With r2SCAN+rVV10, we obtain for polar o-ZrO₂ with 12.5% of the cations replaced by La and 3.12% of the O sites left vacant as compensation (uniform switching through the tetragonal structure, (111) film, ε_biax = 0%, one quasirandom Zr₂₈La₄O₆₂ cell) (remark: not checked against measurements; the polar phase is strongly distorted; the tetragonal structure is distorted; the reversed state isn't stable) a barrier to reach the tetragonal phase of 7.4 meV per formula unit. Calculations on polar o-Hf₀.₅Zr₀.₅O₂ with 12.5% of the cations replaced by Tm and 3.12% of the O sites left vacant as compensation (σ = 0, Hf₁₄Zr₁₄Tm₄O₆₂ SQS (one configuration), homogeneous P reversal through P4_2/nmc) with r2SCAN+rVV10 (remark: not checked against measurements; the reversed state isn't stable) yield a barrier to reach the tetragonal phase of 19.6 meV per formula unit. With r2SCAN+rVV10, we obtain for polar orthorhombic Hf₀.₅Zr₀.₅O₂ (space group Pca2_1) with 6.25% of the cations replaced by Ga and 6.25% by P (σ = 0, Hf₁₄Zr₁₄Ga₂P₂O₆₄ SQS (one configuration), homogeneous P reversal through P4_2/nmc) (remark: not checked against measurements; the tetragonal structure is distorted; the reversed state isn't stable) a barrier to reach the tetragonal phase of 38.5 meV per formula unit.